Simulation summary

## La1 N1 O2 Zr1 [#51]
RPBE results
electron band mass: 0.53 m_0

## Rb2SnF6 [P-3]
GLLB-SC results
electron band mass: 0.90 m_0

## β-Si3N4 [P63/m], +1% biaxial strain in the (10-10) plane
mBJ results
electron band mass: 0.52 m_0
experiment: Si3N4 (amorphous): electron mass 0.5 m_e (film, approximate value)

## Al2 Ga1 N3 [#8], biaxial ε_∥ = -1.5%, (010) plane
PBEsol results
electron band mass: 0.28 m_0

## InAuS3 [C2/c]
r²SCAN results
electron band mass: 0.60 m_0

## alpha-quartz SiO2 [P3221], at 8 GPa
PBEsol results
electron band mass: 0.47 m_0
experiment: SiO2 (amorphous): electron mass 0.5 m_e (film, tunnelling effective mass, thermally grown thin oxide, Fowler-Nordheim tunnelling)

## Ge1 Sb3 Sc1 Te7 [#156]
r²SCAN results
electron band mass: 0.20 m_0

## O6 Pb2 Ti1 Zr1 [#123]
PBEsol+U results
remark: doubtful
electron band mass: 0.84 m_0

## Cd1 Mg5 O6 [#12], biaxial ε_∥ = +1.5%, (001) plane
MS2 results
electron band mass: 0.32 m_0

## Ba1 O6 Sr1 Zr2 [#44], biaxial ε_∥ = -1%, (010) plane
revPBE results
remark: doubtful: the result may have an error that comes from the set-up or the analysis
electron band mass: 0.63 m_0

## Be2 Cl1 N2 Y1 [#187], +1.6% biaxial (0001) strain at constant perpendicular cell length
PBEsol results
electron band mass: 1.07 m_0

## K1 S2 Sb1 [#15], sheared by +2.25% between the [001] and [010] axes
PBEsol results
electron band mass: 0.45 m_0

## laurite (RuS₂)
rev-vdW-DF2 results
electron band mass: 0.35 m_0

## La2ZnTiO6 [R-3], -3% biaxial strain in the (0001) plane
LDA results
remark: doubtful
electron band mass: 1.68 m_0

## Al2 B3 Ga1 N6 [#156], sheared by +1.5% between the [112̄0] and [11̄00] axes
mBJ results
electron band mass: 0.70 m_0

## Li2ZrF6 [P-31m], -1% biaxial strain in the (0001) plane
PBEsol results
remark: doubtful
electron band mass: 4.41 m_0

## ellisite (Tl₃AsS₃)
rSCAN results
electron band mass: 0.43 m_0

## Al1 B2 N3 [#8]
rev-vdW-DF2 results
electron band mass: 1.38 m_0

## Hf1 Sn1 Te4 [#82], biaxial ε_∥ = -2.4%, (001) plane
PBE results
remark: doubtful: the gap is so narrow that the bands may be inverted
electron band mass: 0.55 m_0

## Ge1 O4 Si1 [#216]
PBE results
electron band mass: 0.48 m_0

## Mo1 Se8 W3 [#25]
GFN1-xTB (tight binding) results
electron band mass: 0.68 m_0

## In1 O3 Sc1 [#155], sheared by +0.75% between the [11̄00] and [0001] axes
PBEsol results
electron band mass: 0.34 m_0

## Al1 Ga1 In2 N4 [#156], biaxial ε_∥ = -0.5%, (0001) plane
PBE results
electron band mass: 0.10 m_0

## KLi4NbO5 [P-1]
PBEsol results
remark: doubtful
electron band mass: 4.79 m_0